Relaxed structures from a DFT study of interstitial Ag in Al2O3 (R-3c)

They can include metastable forms and reference structures, such as a clean host or a free molecule. Learned potentials proposed many of the starting structures, and made any amorphous part.

A periodic cell (AgAl76O114, charge +3, net moment 2 μB), relaxed in HSE06:
191
Lattice="4.7529 10.9763 -4.3267 7.1293 -9.6043 -4.3267 -11.8822 -1.372 -4.3267" pbc="T T T"
O -0.732 -1.49 -11.896
O 1.643 0.111 -11.897
O -0.943 1.347 -11.892
Al -0.014 -0.013 -11.045
Al 0.013 -2.731 -10.589
Al -2.386 1.374 -10.575
Al 2.386 1.317 -10.529
O -1.556 -5.393 -9.819
O -3.798 -4.128 -9.722
O 0.942 -4.092 -9.742
O -1.645 -2.856 -9.737
O 3.109 -2.856 -9.73
O -4.021 -1.263 -9.737
O 0.73 -1.255 -9.738
O 5.48 -1.261 -9.735
O -1.45 0.008 -9.737
O 3.305 -0.018 -9.732
O -4.024 1.258 -9.74
O 0.73 1.271 -9.735
O 5.472 1.26 -9.749
O 3.086 2.814 -9.652
O -1.645 2.862 -9.749
O -3.833 4.116 -9.735
O 0.893 4.152 -9.652
O -1.67 5.378 -9.732
Al -4.856 -5.402 -8.904
Al 0.125 -5.443 -8.904
Al 2.376 -1.381 -8.886
Al 7.125 -1.362 -8.901
Al -2.377 -1.33 -8.899
Al -4.743 2.742 -8.901
Al -0.028 2.732 -8.869
Al 4.776 2.727 -8.869
Al -2.385 6.864 -8.886
Ag -2.377 -6.861 -8.654
Al -4.879 -8.278 -8.403
Al 2.412 -4.095 -8.408
Al -2.354 -3.985 -8.403
Al -4.745 -0.004 -8.421
Al 0.004 -0.008 -8.406
Al 4.756 -0.01 -8.406
Al 9.505 0.009 -8.421
Al -2.388 4.117 -8.406
Al -4.754 8.19 -8.408
Al 2.376 4.116 -8.202
O -0.957 -9.592 -7.585
O -5.453 -6.724 -7.585
O 1.457 -5.492 -7.571
O -0.721 -4.264 -7.585
O -5.479 -4.224 -7.571
O 4.035 -4.229 -7.57
O -3.115 -2.602 -7.565
O 1.649 -2.638 -7.57
O 6.409 -2.633 -7.558
O -5.678 -1.366 -7.569
O -0.922 -1.382 -7.581
O 3.83 -1.375 -7.568
O 8.576 -1.354 -7.575
O -3.102 -0.107 -7.577
O 1.651 -0.12 -7.577
O 6.401 -0.111 -7.572
O -5.461 1.481 -7.575
O -0.731 1.477 -7.574
O 4.038 1.475 -7.569
O 8.772 1.484 -7.577
O -3.298 2.744 -7.572
O 6.215 2.745 -7.574
O -5.485 3.998 -7.558
O -0.742 3.997 -7.569
O 8.786 4.009 -7.581
O -7.861 5.589 -7.572
O -3.107 5.602 -7.568
O -5.68 6.852 -7.57
O -0.93 6.861 -7.577
O -3.11 8.122 -7.57
O -3.199 -8.327 -7.488
O -0.696 -6.839 -7.488
O -3.237 -5.415 -7.488
O 1.444 2.728 -7.536
O 4.043 4.003 -7.536
O 1.64 5.617 -7.536
Al 9.494 -2.689 -6.778
Al -7.077 1.353 -6.778
Al -7.145 -6.859 -6.724
Al 2.394 -6.866 -6.718
Al -4.758 -2.726 -6.718
Al 0.008 -2.732 -6.724
Al 4.75 -2.735 -6.733
Al 2.386 1.343 -6.736
Al -2.382 1.369 -6.735
Al 7.134 1.369 -6.735
Al -4.745 5.486 -6.733
Al -0.031 5.493 -6.736
Al 4.772 5.512 -6.736
Al -2.371 9.59 -6.724
Al -2.377 -6.86 -6.32
Al 4.734 -5.483 -6.262
Al -7.126 -1.39 -6.262
Al 7.123 -1.358 -6.256
Al -4.739 2.742 -6.256
Al 2.378 -9.613 -6.248
Al -4.807 -5.47 -6.202
Al 0.042 -5.451 -6.202
Al -2.371 -1.366 -6.248
Al 2.376 -1.378 -6.245
Al -0.021 2.72 -6.244
Al 4.783 2.739 -6.244
Al -2.382 6.863 -6.245
Al 2.365 6.889 -6.244
Al 7.133 6.863 -6.245
O 7.824 -5.51 -5.492
O -8.647 1.299 -5.492
O 3.093 -8.12 -5.411
O 0.91 -6.863 -5.409
O 5.671 -6.857 -5.41
O 3.097 -5.6 -5.412
O -8.782 -4.009 -5.403
O -4.019 -4.013 -5.409
O 0.739 -3.988 -5.405
O 5.448 -3.998 -5.415
O -6.206 -2.75 -5.412
O -1.452 -2.751 -5.423
O 3.294 -2.739 -5.403
O -8.768 -1.514 -5.415
O -4.021 -1.493 -5.411
O 0.727 -1.483 -5.409
O 5.488 -1.489 -5.4
O -6.404 0.107 -5.41
O -1.652 0.111 -5.413
O 3.108 0.106 -5.407
O -3.837 1.368 -5.41
O 0.92 1.356 -5.411
O 5.681 1.371 -5.403
O -6.43 2.608 -5.396
O -1.655 2.626 -5.403
O 3.111 2.615 -5.444
O -4.035 4.223 -5.4
O 0.708 4.229 -5.444
O 5.494 4.235 -5.411
O -1.463 5.487 -5.407
O 3.308 5.504 -5.444
O 0.713 6.757 -5.411
O 5.483 6.755 -5.407
O 3.1 8.352 -5.403
O 0.921 9.607 -5.413
O -1.605 -5.594 -5.325
Al 2.376 4.116 -4.779
Al 4.716 -8.254 -4.572
Al 2.384 -4.111 -4.559
Al -9.53 -0.132 -4.578
Al -4.717 -0.021 -4.572
Al -0.007 -0.009 -4.574
Al 4.761 0 -4.574
Al -2.381 4.108 -4.574
Al 4.748 8.239 -4.574
Al -2.374 -4.087 -4.542
Al 2.38 -6.853 -4.079
Al -4.762 -2.744 -4.08
Al 0.006 -2.736 -4.08
Al 4.716 -2.723 -4.082
Al -7.028 1.286 -4.076
Al 2.373 1.342 -4.112
Al -2.385 1.367 -4.095
Al -0.025 5.505 -4.112
Al 4.779 5.5 -4.112
O 1.653 -5.37 -3.25
O -5.49 -1.255 -3.254
O -3.296 -0.005 -3.25
O 1.603 2.85 -3.329
O 3.858 4.08 -3.329
O 1.665 5.418 -3.329
O -0.921 -4.1 -3.243
O 3.835 -4.113 -3.243
O -3.109 -2.85 -3.247
O 1.651 -2.855 -3.241
O -0.729 -1.261 -3.245
O 4.02 -1.251 -3.243
O 1.451 0.007 -3.231
O -0.74 1.244 -3.248
O -5.45 1.254 -3.239
O 4.017 1.268 -3.245
O -3.098 2.855 -3.242
O -0.911 4.118 -3.245
Al -0.043 2.707 -2.452
Al -2.378 -1.367 -2.409
Al 2.369 -1.379 -2.406
Al 2.376 4.116 -2.334
Al -0.01 -0.012 -1.929
O 0.921 -1.362 -1.073
O -1.65 -0.106 -1.084
O 0.72 1.52 -1.069

A periodic cell (AgAl76O114, charge +2, net moment 1 μB), relaxed in HSE06:
191
Lattice="4.7529 10.9763 -4.3267 7.1293 -9.6043 -4.3267 -11.8822 -1.372 -4.3267" pbc="T T T"
O -0.729 -1.481 -11.902
O 1.644 0.076 -11.889
O -0.953 1.338 -11.884
Al -0.015 -0.017 -11.037
Al 0.014 -2.727 -10.596
Al -2.388 1.37 -10.573
Al 2.355 1.315 -10.528
O -1.528 -5.291 -9.905
O -3.808 -4.119 -9.731
O 0.952 -4.082 -9.749
O 3.115 -2.854 -9.73
O -1.646 -2.82 -9.744
O -4.027 -1.259 -9.736
O 0.728 -1.263 -9.732
O 5.481 -1.259 -9.735
O -1.46 0.007 -9.73
O 3.3 -0.017 -9.727
O 0.715 1.238 -9.692
O -4.027 1.259 -9.736
O 5.475 1.26 -9.744
O -1.648 2.857 -9.743
O -3.831 4.116 -9.736
O -1.662 5.377 -9.734
O 3.085 2.803 -9.635
O 0.89 4.143 -9.648
Al -4.838 -5.416 -8.902
Al 0.088 -5.428 -8.94
Al 2.375 -1.383 -8.885
Al 7.127 -1.362 -8.9
Al -2.382 -1.333 -8.897
Al -4.745 2.744 -8.898
Al -0.029 2.725 -8.863
Al 4.774 2.727 -8.869
Al -2.381 6.863 -8.889
Ag -2.377 -6.86 -8.653
Al -4.843 -8.293 -8.366
Al 2.405 -4.101 -8.411
Al -2.36 -4.003 -8.433
Al -4.75 -0.002 -8.417
Al 0.001 -0.009 -8.398
Al 4.753 -0.01 -8.406
Al 9.506 0.011 -8.421
Al -2.386 4.117 -8.408
Al -4.749 8.193 -8.41
Al 2.375 4.113 -8.226
O -0.946 -9.601 -7.576
O -5.456 -6.734 -7.577
O 1.453 -5.49 -7.584
O -0.729 -4.26 -7.597
O -5.491 -4.222 -7.571
O 4.032 -4.228 -7.569
O -3.113 -2.606 -7.572
O 1.648 -2.64 -7.57
O 6.406 -2.632 -7.563
O -5.678 -1.368 -7.569
O -0.923 -1.379 -7.57
O 3.83 -1.376 -7.566
O 8.58 -1.355 -7.579
O -3.106 -0.106 -7.572
O 1.65 -0.124 -7.564
O 6.4 -0.113 -7.572
O -5.468 1.484 -7.573
O -0.737 1.477 -7.559
O 4.038 1.473 -7.562
O 8.766 1.482 -7.576
O -3.3 2.745 -7.571
O 6.214 2.744 -7.571
O -5.483 4.003 -7.563
O -0.744 3.996 -7.566
O 8.781 4.008 -7.577
O -7.846 5.622 -7.615
O -3.104 5.601 -7.57
O -5.671 6.854 -7.576
O -0.927 6.861 -7.577
O -3.103 8.12 -7.57
O -0.68 -6.835 -7.475
O -3.275 -5.402 -7.5
O 1.443 2.729 -7.531
O 4.042 4.002 -7.538
O 1.641 5.614 -7.541
O -3.226 -8.429 -7.401
Al 9.525 -2.687 -6.778
Al -7.092 1.356 -6.765
Al -7.139 -6.861 -6.726
Al 2.386 -6.861 -6.725
Al -4.756 -2.731 -6.724
Al 0.003 -2.743 -6.729
Al 4.75 -2.738 -6.731
Al 2.386 1.345 -6.729
Al -2.386 1.37 -6.727
Al 7.13 1.367 -6.732
Al -4.742 5.491 -6.734
Al -0.028 5.492 -6.736
Al 4.771 5.51 -6.74
Al -2.375 9.596 -6.724
Al -2.394 -6.913 -6.354
Al 4.742 -5.487 -6.255
Al -7.128 -1.385 -6.256
Al 7.126 -1.363 -6.256
Al -4.745 2.745 -6.254
Al 2.366 6.888 -6.25
Al 7.137 6.862 -6.253
Al 2.378 -9.61 -6.248
Al -4.792 -5.472 -6.215
Al 0.024 -5.474 -6.229
Al -2.37 -1.368 -6.249
Al 2.373 -1.377 -6.244
Al -0.02 2.723 -6.239
Al 4.779 2.74 -6.243
Al -2.379 6.865 -6.247
O 7.808 -5.513 -5.504
O -8.609 1.286 -5.479
O 3.096 -8.12 -5.41
O 0.915 -6.863 -5.404
O 5.675 -6.858 -5.396
O 3.098 -5.6 -5.414
O -8.778 -4.01 -5.408
O -4.024 -4.008 -5.404
O 0.729 -4.001 -5.415
O 5.451 -3.997 -5.412
O -1.455 -2.755 -5.423
O -6.206 -2.748 -5.411
O 3.292 -2.741 -5.404
O -8.771 -1.51 -5.408
O -4.02 -1.491 -5.41
O 0.725 -1.486 -5.406
O 5.484 -1.487 -5.403
O -6.393 0.106 -5.408
O -1.652 0.111 -5.405
O 3.105 0.107 -5.403
O -3.836 1.372 -5.408
O 0.92 1.362 -5.402
O 5.678 1.372 -5.402
O -6.428 2.619 -5.402
O -1.655 2.628 -5.399
O 3.11 2.619 -5.439
O -4.03 4.225 -5.403
O 0.71 4.23 -5.441
O 5.495 4.236 -5.414
O -1.462 5.489 -5.408
O 3.309 5.504 -5.449
O 0.713 6.76 -5.418
O 5.488 6.756 -5.421
O 3.101 8.356 -5.415
O 0.922 9.609 -5.414
O -1.625 -5.613 -5.344
Al 2.376 4.12 -4.753
Al 4.723 -8.247 -4.569
Al -2.376 -4.099 -4.553
Al 2.376 -4.115 -4.567
Al -4.72 -0.017 -4.57
Al -0.004 -0.006 -4.567
Al 4.758 0 -4.571
Al -2.38 4.112 -4.569
Al 4.751 8.241 -4.582
Al -9.523 -0.113 -4.547
Al 2.379 -6.856 -4.084
Al -4.759 -2.744 -4.082
Al 0.003 -2.737 -4.086
Al 4.719 -2.727 -4.083
Al -7.045 1.3 -4.078
Al -2.378 1.371 -4.086
Al 2.374 1.356 -4.1
Al -0.023 5.506 -4.111
Al 4.781 5.508 -4.116
O 1.654 -5.372 -3.254
O -0.922 -4.105 -3.251
O -3.106 -2.85 -3.25
O 1.624 2.869 -3.309
O 3.861 4.09 -3.331
O 1.666 5.429 -3.345
O 3.834 -4.116 -3.245
O 1.65 -2.855 -3.248
O -5.485 -1.257 -3.25
O -0.727 -1.257 -3.247
O 4.018 -1.253 -3.242
O -3.293 -0.003 -3.249
O 1.453 0.011 -3.23
O -5.452 1.254 -3.241
O -0.73 1.257 -3.238
O 4.023 1.264 -3.249
O -3.099 2.856 -3.239
O -0.917 4.12 -3.249
Al -2.375 -1.366 -2.409
Al 2.369 -1.376 -2.404
Al -0.025 2.73 -2.424
Al 2.392 4.169 -2.299
Al -0.005 -0.001 -1.924
O 0.922 -1.365 -1.083
O -1.65 -0.104 -1.083
O 0.728 1.516 -1.056

A periodic cell (AgAl76O114, charge +1), relaxed in HSE06:
191
Lattice="4.7529 10.9763 -4.3267 7.1293 -9.6043 -4.3267 -11.8822 -1.372 -4.3267" pbc="T T T"
O -0.738 -1.49 -11.901
O 1.616 0.096 -11.898
O -0.926 1.373 -11.9
Al -0.034 -0.014 -11.061
Al -0.002 -2.74 -10.579
Al 2.299 1.329 -10.567
Al -2.376 1.376 -10.576
O -1.659 -5.356 -9.767
O -3.835 -4.111 -9.734
O 0.922 -4.109 -9.735
O 3.101 -2.86 -9.733
O -1.649 -2.85 -9.735
O -4.021 -1.264 -9.731
O 0.726 -1.259 -9.736
O 5.477 -1.296 -9.735
O -1.467 -0.005 -9.742
O 3.314 0.009 -9.745
O -4.016 1.255 -9.733
O 0.687 1.254 -9.732
O -1.654 2.859 -9.736
O -3.827 4.118 -9.736
O 0.891 4.137 -9.735
O -1.66 5.382 -9.733
O 5.6 1.165 -9.593
O 2.96 2.8 -9.593
Al -4.752 -5.481 -8.891
Al -0.018 -5.452 -8.919
Al -2.374 -1.371 -8.894
Al 2.374 -1.374 -8.895
Al 7.134 -1.389 -8.886
Al -4.73 2.749 -8.897
Al -0.018 2.749 -8.886
Al -2.383 6.858 -8.891
Al 4.753 2.744 -8.562
Al -4.756 -8.231 -8.412
Al -2.382 -4.099 -8.421
Al 2.378 -4.114 -8.412
Al -4.737 -0.017 -8.409
Al -0.006 0.004 -8.416
Al 4.77 -0.036 -8.388
Al 9.504 -0.007 -8.416
Al -2.376 4.119 -8.413
Al 2.336 4.119 -8.388
Al -4.766 8.22 -8.421
O -0.944 -9.756 -7.714
O -0.847 -6.653 -7.713
O -3.088 -8.354 -7.562
O -5.48 -6.746 -7.571
O -3.324 -5.457 -7.575
O 1.439 -5.497 -7.562
O -5.491 -4.221 -7.564
O -0.725 -4.191 -7.571
O 4.027 -4.229 -7.571
O -3.104 -2.627 -7.571
O 1.652 -2.628 -7.574
O 6.401 -2.638 -7.572
O -5.674 -1.383 -7.574
O -0.922 -1.36 -7.574
O 3.83 -1.379 -7.572
O 8.587 -1.377 -7.573
O -3.1 -0.115 -7.571
O 1.652 -0.107 -7.583
O -5.466 1.486 -7.604
O -0.734 1.484 -7.573
O 8.772 1.485 -7.583
O -3.293 2.746 -7.576
O -5.472 4.01 -7.574
O -0.733 4.008 -7.572
O 8.785 4.007 -7.572
O -7.856 5.605 -7.571
O -3.106 5.588 -7.564
O 1.643 5.605 -7.572
O -5.679 6.858 -7.571
O -0.924 6.86 -7.571
O -3.119 8.083 -7.575
O 6.411 -0.132 -7.539
O 4.041 1.455 -7.494
O 1.432 2.747 -7.539
O 6.226 2.773 -7.493
O 3.992 4.006 -7.494
Al -7.13 1.372 -6.888
Al -7.127 -6.857 -6.728
Al -2.452 -6.815 -6.74
Al 2.452 -6.817 -6.74
Al -4.75 -2.743 -6.731
Al 0.004 -2.708 -6.734
Al 4.754 -2.748 -6.728
Al 9.505 -2.738 -6.735
Al -2.372 1.37 -6.735
Al 2.356 1.364 -6.712
Al 7.146 1.359 -6.712
Al -4.756 5.491 -6.731
Al -0.005 5.489 -6.728
Al 4.756 5.51 -6.712
Al -2.378 9.516 -6.74
Ag -0.003 -8.233 -6.49
Al -7.133 -1.393 -6.268
Al -2.373 -1.372 -6.252
Al -9.523 2.758 -6.268
Al -4.733 2.752 -6.268
Al 2.452 -9.649 -6.24
Al -4.782 -5.467 -6.246
Al 4.785 -5.474 -6.246
Al 0.001 -5.4 -6.24
Al 2.379 -1.374 -6.249
Al 7.13 -1.378 -6.245
Al -0.006 2.746 -6.245
Al -2.381 6.825 -6.246
Al 2.373 6.859 -6.249
Al 7.134 6.864 -6.245
Al 4.753 2.744 -6.092
O -6.368 0.111 -5.487
O -8.602 1.344 -5.486
O -6.417 2.662 -5.486
O 3.088 -8.11 -5.418
O 5.679 -6.861 -5.406
O -1.65 -5.618 -5.418
O 3.137 -5.584 -5.409
O 7.863 -5.6 -5.397
O -8.781 -4.009 -5.407
O -4.028 -4 -5.406
O 0.741 -3.967 -5.405
O 5.49 -3.998 -5.406
O -6.211 -2.738 -5.397
O -1.453 -2.743 -5.409
O 3.302 -2.742 -5.41
O -8.792 -1.502 -5.441
O -4.02 -1.488 -5.408
O 0.729 -1.472 -5.416
O 5.479 -1.489 -5.409
O -1.644 0.108 -5.408
O 3.094 0.106 -5.406
O -3.81 1.37 -5.44
O 0.916 1.37 -5.404
O 5.682 1.361 -5.376
O -1.643 2.632 -5.407
O 3.089 2.631 -5.376
O -4.029 4.223 -5.397
O 0.723 4.232 -5.409
O 5.486 4.241 -5.376
O -1.455 5.476 -5.406
O 3.297 5.499 -5.406
O 0.727 6.743 -5.409
O 5.481 6.754 -5.404
O 3.114 8.337 -5.416
O 0.946 9.573 -5.405
O 0.944 -6.709 -5.268
Al 4.756 -8.233 -4.568
Al -2.378 -4.113 -4.568
Al 2.388 -4.103 -4.56
Al -9.528 -0.033 -4.592
Al -4.714 -0.003 -4.592
Al -0.001 -0.003 -4.567
Al 4.745 -0.022 -4.571
Al -2.372 4.112 -4.564
Al 2.36 4.134 -4.571
Al 4.75 8.234 -4.567
Al -7.129 1.372 -4.418
Al 2.399 -6.827 -4.061
Al -4.752 -2.747 -4.085
Al 0.006 -2.742 -4.089
Al 4.755 -2.746 -4.086
Al -2.36 1.368 -4.094
Al 2.353 1.367 -4.083
Al -0.003 5.487 -4.086
Al 4.76 5.511 -4.083
O -5.339 1.316 -3.386
O -0.919 -4.122 -3.256
O 4.019 1.247 -3.277
O 3.823 4.128 -3.277
O 1.662 -5.358 -3.213
O 3.837 -4.114 -3.245
O -3.103 -2.86 -3.247
O 1.651 -2.851 -3.246
O -0.717 -1.266 -3.248
O 4.024 -1.266 -3.249
O -5.48 -1.242 -3.235
O -3.268 -0.02 -3.245
O 1.45 -0.002 -3.244
O -0.724 1.257 -3.244
O -3.065 2.863 -3.248
O 1.639 2.861 -3.247
O -0.911 4.121 -3.238
O 1.644 5.38 -3.249
Al -2.348 -1.393 -2.407
Al 2.372 -1.375 -2.409
Al -0.001 2.741 -2.404
Al -0.003 -0.003 -1.925
O 0.915 -1.374 -1.081
O -1.65 -0.114 -1.083
O 0.721 1.482 -1.081

A periodic cell (AgAl76O114, charge +3, net moment 2 μB), relaxed in DD-r2SCAN (32.2% exact exchange):
191
Lattice="4.7188 10.8976 -4.2966 7.0782 -9.5354 -4.2966 -11.797 -1.3622 -4.2966" pbc="T T T"
O -0.727 -1.479 -11.812
O 1.632 0.111 -11.815
O -0.935 1.337 -11.808
Al -0.014 -0.013 -10.967
Al 0.013 -2.712 -10.516
Al 2.368 1.308 -10.456
Al -2.369 1.364 -10.501
O -1.548 -5.36 -9.75
O -3.771 -4.101 -9.654
O 0.934 -4.062 -9.674
O -1.633 -2.836 -9.668
O 3.087 -2.835 -9.662
O -3.991 -1.255 -9.669
O 5.441 -1.252 -9.667
O 0.726 -1.246 -9.671
O -1.441 0.008 -9.669
O 3.28 -0.018 -9.665
O -3.994 1.249 -9.671
O 0.725 1.262 -9.667
O 5.433 1.252 -9.681
O -1.633 2.841 -9.681
O -3.806 4.086 -9.667
O -1.656 5.34 -9.665
O 3.064 2.794 -9.583
O 0.887 4.122 -9.583
Al -4.823 -5.365 -8.843
Al 0.124 -5.401 -8.843
Al 2.359 -1.372 -8.823
Al 7.074 -1.353 -8.838
Al -2.36 -1.321 -8.836
Al -4.709 2.723 -8.838
Al -0.027 2.712 -8.805
Al 4.742 2.707 -8.805
Al -2.368 6.815 -8.823
Ag -2.36 -6.811 -8.593
Al 2.395 -4.066 -8.35
Al -4.711 -0.004 -8.363
Al 9.437 0.009 -8.363
Al -4.719 8.131 -8.35
Al -4.843 -8.221 -8.343
Al -2.339 -3.956 -8.343
Al 0.004 -0.007 -8.348
Al 4.722 -0.01 -8.348
Al -2.37 4.088 -8.348
Al 2.359 4.086 -8.148
O -0.949 -9.522 -7.532
O -5.413 -6.678 -7.533
O 1.446 -5.453 -7.518
O -5.439 -4.194 -7.518
O -0.718 -4.234 -7.533
O 4.005 -4.198 -7.517
O -3.094 -2.584 -7.512
O 1.636 -2.62 -7.517
O 6.363 -2.615 -7.505
O -5.636 -1.357 -7.516
O -0.915 -1.373 -7.528
O 3.804 -1.365 -7.515
O 8.516 -1.345 -7.521
O -3.08 -0.106 -7.524
O 1.639 -0.118 -7.524
O 6.355 -0.11 -7.519
O -5.423 1.47 -7.521
O -0.727 1.465 -7.52
O 4.009 1.464 -7.516
O 8.709 1.472 -7.524
O -3.273 2.724 -7.519
O 1.434 2.709 -7.483
O 6.171 2.725 -7.52
O -5.447 3.97 -7.505
O -0.737 3.969 -7.516
O 4.014 3.974 -7.483
O 8.724 3.98 -7.528
O -7.804 5.549 -7.519
O -3.085 5.561 -7.515
O 1.628 5.576 -7.483
O -5.638 6.803 -7.517
O -0.923 6.812 -7.524
O -3.088 8.065 -7.517
O -3.172 -8.262 -7.436
O -0.697 -6.789 -7.436
O -3.21 -5.382 -7.436
Al -7.093 -6.81 -6.676
Al 2.377 -6.816 -6.67
Al -4.724 -2.707 -6.67
Al 0.008 -2.713 -6.676
Al 4.715 -2.716 -6.685
Al 9.428 -2.671 -6.73
Al -7.028 1.343 -6.73
Al 2.369 1.333 -6.688
Al -2.365 1.359 -6.687
Al 7.083 1.359 -6.687
Al -4.71 5.447 -6.685
Al -0.031 5.454 -6.688
Al 4.738 5.472 -6.688
Al -2.354 9.522 -6.676
Al -2.36 -6.811 -6.275
Al 2.362 -9.544 -6.204
Al -4.77 -5.43 -6.16
Al 0.041 -5.414 -6.16
Al 4.7 -5.444 -6.219
Al -7.074 -1.381 -6.219
Al -2.354 -1.356 -6.204
Al 2.359 -1.368 -6.203
Al 7.072 -1.349 -6.213
Al -4.705 2.722 -6.213
Al -0.02 2.701 -6.201
Al 4.748 2.719 -6.201
Al -2.365 6.813 -6.203
Al 2.349 6.839 -6.201
Al 7.083 6.813 -6.203
O 7.774 -5.471 -5.453
O -8.588 1.295 -5.453
O 3.072 -8.063 -5.372
O 0.903 -6.814 -5.37
O 5.631 -6.807 -5.371
O 3.075 -5.559 -5.374
O -8.718 -3.981 -5.366
O -3.989 -3.984 -5.37
O 0.733 -3.961 -5.368
O 5.409 -3.971 -5.378
O -6.162 -2.731 -5.374
O -1.443 -2.732 -5.385
O 3.27 -2.72 -5.366
O -8.704 -1.503 -5.378
O -3.992 -1.481 -5.372
O 0.722 -1.472 -5.371
O 5.45 -1.479 -5.362
O -6.359 0.107 -5.371
O -1.64 0.109 -5.374
O 3.086 0.104 -5.369
O 0.912 1.346 -5.373
O -3.811 1.359 -5.372
O 5.64 1.36 -5.365
O -6.385 2.591 -5.357
O -1.643 2.608 -5.365
O 3.089 2.597 -5.406
O -4.006 4.192 -5.362
O 0.704 4.199 -5.406
O 5.455 4.204 -5.373
O -1.454 5.448 -5.369
O 3.284 5.464 -5.406
O 0.709 6.709 -5.373
O 5.444 6.707 -5.369
O 3.079 8.291 -5.365
O 0.914 9.538 -5.374
O -1.593 -5.554 -5.287
Al 2.359 4.086 -4.741
Al 4.682 -8.194 -4.539
Al -2.357 -4.057 -4.508
Al 2.366 -4.082 -4.527
Al -9.459 -0.132 -4.546
Al -4.683 -0.021 -4.539
Al -0.007 -0.009 -4.541
Al 4.726 0 -4.541
Al -2.364 4.079 -4.541
Al 4.714 8.18 -4.541
Al 2.363 -6.804 -4.051
Al -4.727 -2.725 -4.051
Al 0.006 -2.716 -4.052
Al 4.682 -2.704 -4.054
Al 2.356 1.332 -4.084
Al -2.367 1.357 -4.066
Al -0.025 5.466 -4.084
Al 4.745 5.461 -4.084
Al -6.975 1.278 -4.047
O 1.592 2.829 -3.306
O 3.831 4.051 -3.306
O 1.654 5.379 -3.306
O 1.642 -5.333 -3.227
O -0.913 -4.071 -3.22
O 3.809 -4.084 -3.221
O -3.087 -2.829 -3.223
O 1.639 -2.834 -3.218
O -0.723 -1.253 -3.222
O -5.451 -1.246 -3.231
O 3.991 -1.244 -3.221
O -3.271 -0.005 -3.227
O 1.442 0.007 -3.208
O -5.41 1.246 -3.215
O -0.735 1.236 -3.225
O 3.988 1.259 -3.223
O -3.076 2.834 -3.219
O -0.904 4.089 -3.223
Al -2.36 -1.357 -2.39
Al 2.353 -1.369 -2.388
Al -0.042 2.689 -2.433
Al 2.359 4.086 -2.317
Al -0.009 -0.012 -1.916
O 0.914 -1.352 -1.065
O -1.637 -0.105 -1.075
O 0.717 1.509 -1.06
